DFT results

## C3Si2 in I41/amd
r²SCAN results
energy of formation: 0.6 eV per atom

## InNi₂Ba₂ in R3̄m, at 2 GPa
PET-OMat-S (machine-learned potential) results
volume: 30 Å³ per atom

## Zr2WN3 in P-3m1
r²SCAN results
volume: 11 Å³ per atom

## ordered In₀.₂₅Al₀.₇₅Sb₀.₂₅As₀.₇₅ in P3m1, -1.5% (101̄0) biaxial strain
r2SCAN+SOC results
calculated smallest direct gap: 0.763 eV

## ZnSnS₂ in R3m
rev-vdW-DF2 results
remark: without LO-TO splitting
top optical phonon: 340 cm⁻¹

## In₂AlAg in Amm2
r²SCAN results
volume: 22 Å³ per atom

## GaMn₂AgTe₄ in I4̄2m, same cell size and shape as AgMn₂InTe₄
HSE results
calculated smallest direct gap: 2.042 eV
largest spin moment on one atom: 4.648 μB

## PdS2F in C2221
r²SCAN results
density: 4.766 g/cm³
mean distance to the nearest neighbour: 2.052 Å
lattice constant a: 6.206 Å
lattice constant b: 7.493 Å
lattice constant c: 5.681 Å
mean distance from the S site to its first shell of neighbours: 1.943 Å

## AuCs₄I₂Cl in P2/m
HSE results
calculated band gap: 4.0 eV

## Au₄LaSb in F4̄3m
r²SCAN results
lowest optical phonon at the zone centre (negative if imaginary): 37.80 cm⁻¹

## ordered Sc₀.₅In₀.₅N in I4₁/amd, at 7.5 GPa
GGA-PBEsol results
volume: 12 Å³ per atom

## Ac₃Li₂NaSb₃H₃ in R3
MACE-MPA-0 (machine-learned potential) results
volume: 22 Å³ per atom

## ordered BBr₀.₅I₂.₅ in Pm, at 6 GPa
HSE06+BSE results
binding energy of the lowest direct exciton: 0.518 eV

## CuSnBi in F-43m, at 4.5 GPa
r²SCAN results
remark: without LO-TO splitting
top optical phonon: 124 cm⁻¹

## PbSrP in P4/nmm
GGA-PBEsol results
volume: 29 Å³ per atom

## Y2ZnGe3 in P-6m2
LDA results
density of states within about 0.2 eV of the Fermi level: 0.291 states/eV per atom

## Y6Co4NiPd in I4/mmm, +1.2% uniaxial strain along [100]
PET-OMat-S (machine-learned potential) results
energy relative to the unstrained cell: 0.781 meV/atom
uniaxial stress, positive in tension: 1.071 GPa

## La₂Mg in C2/c
AM05 results
calculated band gap: 0.0 eV

## AuBa₂ in P3̄m1
vdW-DF2 results
volume: 53 Å³ per atom

## Ga₂Se₂Te in I4₁md, +1.5% (100) biaxial strain
MS1 results
energy relative to the unstrained cell: 2.592 meV/atom
mean in-plane stress, positive in tension: 0.758 GPa

## Li₄Cs₂Br₅Cl in I4̄2m
HISS+SOC results
volume: 29 Å³ per atom

## Li₂BaSiO₄ (lithium barium orthosilicate) in I4̄2m
r²SCAN results
density: 4.090 g/cm³
mean distance to the nearest neighbour: 1.881 Å
lattice constant a: 5.300 Å
lattice constant c: 7.034 Å
mean distance from the Si site to its 4 nearest neighbours: 1.647 Å

## Mg2ScTaO6 in R3, +1.5% biaxial strain in the (0001) plane
r2SCAN+rVV10 results
volume: 11 Å³ per atom

## Cu2InGaS4 in I-4, +1.5% uniaxial strain along [110]
HSE results
lowest optical phonon at the zone centre (negative if imaginary): 73.01 cm⁻¹